We ran CCSD(T)//ωB97X-D3(BJ) on the gas-phase protolysis MoF6 + CH3OH → Mo(CH3O)F5 + HF (remark: the same calculation in ωB97M-V missed its lab check on activation energies; its basis overbinds saddles with such heavy atoms, so the barrier is probably too low) and found that its activation enthalpy at 298 K relative to the separated reactants on the singlet surface is 35.7 kJ mol⁻¹. We ran r2SCAN+rVV10 on a free-standing (101) film of 5 cation layers cut from tetragonal (P42/nmc) HfO2 (indexed on a 3.6 × 3.6 × 5.2 Å cell, at -3% biaxial strain, bare) (remark: not checked against measurements; the k-mesh can miss a band edge) and found that its mean IE of the two faces is 7.49 eV, its mean electron affinity of the two faces is 2.63 eV and its calculated band gap (counting any surface states) is 4.87 eV. We ran RPBE on ordinary Ga–O bond in the vicinity of the interface of amorphous Al2O3 on amorphous InGaZnO4 (2.3 Å into the amorphous InGaZnO4 from interface 1, total charge 0, reaction: among the atoms of Ga-O + HF, a step that breaks Ga-O and O-H and forms O-H) (remark: one path at one site in one model; not checked against measurements) and found that its reaction energy ΔE_r (E_FS − E_IS) is 0.00 eV. When the decomposition of SiHCl* into SiCl* and H* over the Mo/Si-terminated (110) facet of MoSi2 in its tetragonal phase is calculated with harmonic transition-state theory on optB88-vdW//rev-vdW-DF2 (remark: the same calculation in rev-vdW-DF2 missed its lab check on barriers; the path may rise further; the barrier may be far too high, as the path may not begin at the reactant's lowest pose; only an estimate, as no saddle converged), the decadic logarithm of the forward rate coefficient in s⁻¹ at 200 °C is 8.3, the decadic logarithm of the forward rate coefficient in s⁻¹ at 300 °C is 9.2, the decadic logarithm of the forward rate coefficient in s⁻¹ at 400 °C is 9.8 and the lg(k_rev/s⁻¹) at 300 °C, site-normalised, unit coverages is 8.6. We ran r2SCAN with HSE06 band edges + a polaron self-interaction correction on Er(Zr) in ZrSiO4 (I4_1/amd) (remark: such peaks were too low in GaN; this method missed its lab check on levels) and found that its PL peak position for radiative electron capture by the 0 charge state is 4.56 eV. We ran rev-vdW-DF2//r2SCAN+rVV10 on the reaction HF(g) → HF(surface, split or whole) on initially bare monoclinic ZrO2 (-111) surface at a HF coverage of 3.0 nm⁻² (in-plane supercell area: 1.33 nm2) (remark: not checked against measurements; a rebuilt layer, which a real surface needn't reach) and found that its mean energy of reaction for building up this coverage from zero is -1.77 eV and its mean energy change of the reaction on going from 1.5 nm⁻² to this coverage is -1.67 eV. When a Ga atom (neighbours O at 1.83, 1.84 and 1.89 Å; nearest metal Zn at 2.96 Å; 1.78 Å from the defect) with the most spin in its sphere at an O vacancy (charge +1; the missing O was bonded to 1 Ga and 2 Zn; nearest metals Ga at 1.8 Å, Zn at 1.9 Å, Zn at 2.6 Å, Zn at 2.8 Å and Zn at 2.9 Å) in amorphous ternary oxide containing gallium and zinc in a mole ratio of 1 to 5 is calculated with r2SCAN (remark: not checked against measurements; a learned potential made the glass; this method's Ga and In couplings were 30 to 70% too small in two measured radicals; the isotropic part lacks core polarization; this form is never the stable one in HSE06), the Ga-69 isotropic HFCC is 1695 MHz, the ⁶⁹Ga hyperfine tensor principal component with the smallest absolute value is 1631 MHz, the ⁶⁹Ga hyperfine tensor eigenvalue of second-largest magnitude is 1631 MHz and the largest-magnitude principal component of the gallium-69 hyperfine interaction is 1824 MHz. We ran PBEsol + Landauer transport on the Σ75 (7-51)[11-2] symmetric tilt grain boundary in fluorite CoSi2 (remark: the same calculation in r2SCAN missed its lab check on pure metals' clean boundaries; a lower structure may exist) and found that its ASR (area-specific resistance) is 1.63 fΩ m², its mean electron reflectance is 56.9 % and its G/A (Landauer) is 0.3493 ×10¹⁵ S/m². We ran PBEsol on Pca2₁ ZrO2 with 12.5% Y on cation sites and compensating vacancies on 3.12% of O sites, dopants filling adjacent cation planes perpendicular to the b axis in turn (zero stress, Zr28Y4O62 supercell, single domain, axis 1 ∥ long axis, axis 3 ∥ P (fluorite reference)) (remark: not checked against measurements; the polar phase is strongly distorted) and found that its stiffness matrix element C44 is 64 GPa, its stiffness matrix element C55 is 56 GPa and its stiffness matrix element C66 is 83 GPa. When an H atom (neighbours In at 1.87 Å (which has 4 O), In at 2.08 Å (5 O), In at 2.43 Å (5 O); nearest O at 2.54 and 2.55 Å) at an O vacancy holding one H (charge +1; as H on metal; the missing O was bonded to 4 In; nearest metals In at 2.1 Å, In at 2.2 Å, In at 2.2 Å, In at 2.4 Å and Zn at 3.5 Å) in amorphous In-Zn oxide (In:Zn = 1:1) is calculated with HSE06 on r2SCAN geometries (remark: such values missed their lab check, which had only other elements; a learned potential made the glass), the electric quadrupole coupling constant C_Q of the ²H nucleus is 0.039 MHz and the quadrupolar asymmetry parameter η_Q is 0.17. When the gas-phase dissociative electron attachment e⁻ + Fe(CO)4(CNMe) → Fe(CO)4⁻ + CNMe (CNMe: methyl isocyanide) is calculated with r2SCAN-D4//ωB97X-D3(BJ) (remark: not checked against measurements; the double hybrid and the other functionals disagree), the thermodynamic energy threshold E_thr at 0 K is -0.52 eV. When gaseous Zr(OMe)4(CO) (name: carbonyltetramethoxozirconium) is calculated with binary-encounter-Bethe (BEB) theory on Hartree-Fock orbitals with an ωB97M-V threshold (remark: not checked against measurements; Hartree-Fock's electronic state may differ from DFT's), the total EI cross section (70 eV) is 23.8 Å², the total EI cross section (100 eV) is 24.0 Å², the total EI cross section (200 eV) is 20.0 Å², the total EI cross section (500 eV) is 12.2 Å² and the total EI cross section (1000 eV) is 7.51 Å². We ran r2SCAN+rVV10 on the band of the N-H stretch of weakly hydrogen-bonded NH bonded to two Si (one mode per cell) at the reacting site before the step N-H* + Hf(NMe2)4 → N-Hf(NMe2)3* + HNMe2 on β-Si3N4(0001) with surface densities of 6.0 nm⁻² for NH2 and 6.0 nm⁻² for NH (slab model with a cell area of 1.5 nm²) (remark: not checked against measurements) and found that its infrared intensity I_⊥ (per cell, field perpendicular to the surface plane) is 12 km/mol. When an In atom (bonded to 5 O; 3.06 Å from the defect) at interstitial H (charge +1; as a hydroxyl; nearest metals Ga at 2.3 Å, In at 2.5 Å, Ga at 2.7 Å, Ga at 2.8 Å and In at 3.1 Å) in amorphous ternary oxide containing indium and gallium in a mole ratio of 1 to 2 is calculated with r2SCAN (remark: such values missed their lab check, which had only other elements; a learned potential made the glass), the ¹¹⁵In NMR quadrupolar coupling parameter C_Q is 299 MHz and the quadrupolar asymmetry parameter η_Q is 0.52. We ran r2SCAN ΔSCF on r2SCAN+rVV10 geometries on a Cl atom (bonded to 3 Cu of the surface; one of 2 alike) of reacted SOCl2 (split into OS (on Cu) and 2 × Cl (on Cu)) on clean Cu(111) (adsorbate coverage of 1.14 per nm²) (remark: not checked against measurements; other products may be lower) and found that its Cl 2p3/2 BE shift (after adding the work function of the surface without adsorbates, reference: Cl attached to S in SOCl2 vapor) is -3.33 eV, its initial-state contribution to the Cl 2p3/2 core-level shift relative to Cl bonded to S in gas-phase SOCl2, with the work function of the adsorbate-free surface added is -0.55 eV and its Cl 2p3/2 final-state shift (screening part only) vs. S-bonded Cl in SOCl2(g), after adding the adsorbate-free surface work function is -2.78 eV. When B(i) in wurtzite GaN (P6_3mc) (q = +3) is calculated with PBEsol (remark: from a small supercell, whose images affect the defect strongly; rough, as an atom is too loosely held to be harmonic; the force constants are rough), the longitudinal force constant Φ_L(B–N) for the 3 N atoms nearest to B is 12.4 eV/Å² and the longitudinal force constant Φ_L(B–Ga) for the 3 Ga atoms nearest to B is 7.1 eV/Å².